Simulation summary

When LaMgN4NbZn (No. 1) is calculated with DFT (r2SCAN), the density is 5.51 g/cm³, the energy above competing phases is 27 meV/atom and the cohesive energy is 5.18 eV/atom.

When K15NaNi8O16 (No. 123) is calculated with r2SCAN+U, the density is 2.87 g/cm³ and the energy above competing phases is 11 meV/atom.

We ran DFT (PBEsol) on NNb2Zn (No. 194) and found that its density is 7.91 g/cm³, its energy above competing phases is 176 meV/atom and its states at Fermi level is 0.53 per eV per atom.

We ran DFT (r2SCAN) on Sr4NiIn (P-1) and found that its density is 4.00 g/cm³, its energy above competing phases is 83 meV/atom, its cohesive energy is 2.53 eV/atom and its states at Fermi level is 0.54 per eV per atom.

When F5Li4Na (No. 166) is calculated with DFT (r2SCAN), the density is 2.77 g/cm³, the energy above competing phases is 26 meV/atom and the cohesive energy is 4.27 eV/atom.

We ran r2SCAN+rVV10 on KO2Sb (No. 57) and found that its density is 4.03 g/cm³, its energy above competing phases is 26 meV/atom and its cohesive energy is 4.00 eV/atom.

We ran DFT (r2SCAN) on BaSn2 (P-3m1) and found that its density is 5.77 g/cm³, its energy above competing phases is -51 meV/atom, its cohesive energy is 3.55 eV/atom and its states at Fermi level is 0.04 per eV per atom.

We ran DFT (r2SCAN) on CuHgZnInTe4 (I-4) and found that its density is 6.39 g/cm³, its energy above competing phases is 2 meV/atom and its cohesive energy is 2.54 eV/atom.

When BCo2Fe (No. 62) is calculated with DFT (r2SCAN), the density is 8.05 g/cm³, the energy above competing phases is 74 meV/atom, the cohesive energy is 5.26 eV/atom and the states at Fermi level is 0.59 per eV per atom.

We ran DFT (r2SCAN) on AgLiLu2Mg8S12 (No. 22) and found that its density is 3.93 g/cm³, its energy above competing phases is 22 meV/atom and its cohesive energy is 4.28 eV/atom.

When AcAlO3 (No. 221) is calculated with DFT (r2SCAN), the density is 8.70 g/cm³, the energy above competing phases is -112 meV/atom and the cohesive energy is 6.72 eV/atom.

We ran DFT (r2SCAN) on BHf2Pb (No. 194) and found that its density is 12.45 g/cm³, its energy above competing phases is -32 meV/atom, its cohesive energy is 6.03 eV/atom and its states at Fermi level is 0.25 per eV per atom.

We ran DFT (r2SCAN) on BiGaO2 (R-3m) and found that its density is 8.92 g/cm³, its energy above competing phases is 211 meV/atom, its cohesive energy is 4.08 eV/atom and its states at Fermi level is 0.12 per eV per atom.

When Al5Nb (No. 12) is calculated with DFT (r2SCAN), the density is 3.91 g/cm³, the cohesive energy is 4.21 eV/atom and the states at Fermi level is 0.405 per eV per atom.

When Bi4Sn7Te13 (P-1) is calculated with r2SCAN+rVV10, the density is 6.80 g/cm³, the energy above competing phases is 26 meV/atom and the cohesive energy is 3.05 eV/atom.

We ran r2SCAN+rVV10 on AgCsTe (No. 12) and found that its density is 5.41 g/cm³, its energy above competing phases is 18 meV/atom and its cohesive energy is 2.89 eV/atom.